{"compound": "TlTe (thallium monotelluride)", "space_group": "C2/c, #15", "system": "point defect Bi_Tl, 1 of 16 replaced", "method": "DFT-HSE06", "density of states within about 0.4 eV of the Fermi level [states/eV per atom]": 0.103}